Simulation summary

With LDA, we obtain for Pb6Se3STe2 (space group No. 5) (remark: doubtful: it includes the strain energy of another functional's geometry) an energy of mixing from Pb3S2Te and Pb3Se2Te in the Immm structure of 1.283 meV/atom. Calculations on Pb6SeS3Te2 (space group C2) with PBEsol yield an energy of mixing from Pb3S2Te and Pb3Se2Te in the Immm structure of 1.130 meV/atom.